NiPt in I4/mmm was studied in r2SCAN, where its magnetic moment per atom equals 0.59 Bohr magnetons per atom. When NiPt (disordered, Fm-3m) is measured, the saturation moment per atom is 0.25 μB (disordered, vibrating sample magnetometer). Within r2SCAN, Ca₂MgIn₆ in P6/mmm, No. 191 is found to have a ΔEf of -0.34 eV per atom.